formula	system	method	shortest bond length In-P [Å]	longest bond length In-P [Å]	bond length In-N (to the adsorbate) [Å]
clean InP(110)	surface In atom (bonded to 3 P, and to N of the adsorbate; 0.3 Å below the adsorbate-free surface's top heavy atom) beside intact adsorbed HfCp(NMe2)3, coverage = 0.68/nm2	r²SCAN+rVV10	2.53	2.60	2.30